Calculations on Zn on Si's site next to Zn on Si's site in diamond cubic Si (space group Fd-3m) (in its lowest form at each charge) with DD-r2SCAN yield a lowest principal value of the elastic dipole (positive if it expands the crystal) (charge -2, Fermi level at the valence band top) of -5.4 eV, a middle principal value of the elastic dipole (positive if it expands the crystal) (charge -2, Fermi level at the valence band top) of 8.1 eV and a highest principal value of the elastic dipole (positive if it expands the crystal) (charge -2, Fermi level at the valence band top) of 8.1 eV.
Calculations on the hydrogen–indium complex (Hᵢ–In_Ga) in wurtzite gallium(III) nitride (space group P6₃mc) (lowest-energy configuration for each charge state) with r2SCAN meta-GGA (remark: not checked against measurements) yield a lowest principal value of the elastic dipole (positive if it expands the crystal) (charge -1, Fermi level at the valence band top) of 11.3 eV, a middle principal value of the elastic dipole (positive if it expands the crystal) (charge -1, Fermi level at the valence band top) of 12.2 eV and a highest principal value of the elastic dipole (positive if it expands the crystal) (charge -1, Fermi level at the valence band top) of 17.7 eV.
With HSE06 hybrid DFT, we obtain for As on Si's site next to interstitial C in 4H-SiC (space group P63mc) (in its lowest form at each charge) (remark: not checked against measurements) a lowest principal value of the elastic dipole (positive if it expands the crystal) (charge -1, Fermi level at the valence band top) of 9.7 eV, a middle principal value of the elastic dipole (positive if it expands the crystal) (charge -1, Fermi level at the valence band top) of 13.5 eV and a highest principal value of the elastic dipole (positive if it expands the crystal) (charge -1, Fermi level at the valence band top) of 38.8 eV.
With HSE06 hybrid DFT, we obtain for the vacancy–carbon complex (VO–CO) in α-quartz germania (at the lowest point of the migration energy curve) (remark: a rival form or path lies close; the supercell may bias an open shell's anisotropy; not checked against measurements) a lowest principal value of the elastic dipole (positive if it expands the crystal) (charge 0) of -5.3 eV, a middle principal value of the elastic dipole (positive if it expands the crystal) (charge 0) of -0.2 eV and a highest principal value of the elastic dipole (positive if it expands the crystal) (charge 0) of 4.0 eV.
With DD-r2SCAN, we obtain for the zirconium–arsenic complex (ZrSi–AsSi) in α-quartz silicon dioxide (space group P3₂21) (lowest-energy configuration for each charge state) (remark: not checked against measurements) a lowest principal value of the elastic dipole (positive if it expands the crystal) (charge +1, Fermi level at the valence band top) of -2.5 eV, a middle principal value of the elastic dipole (positive if it expands the crystal) (charge +1, Fermi level at the valence band top) of 4.4 eV and a highest principal value of the elastic dipole (positive if it expands the crystal) (charge +1, Fermi level at the valence band top) of 9.8 eV.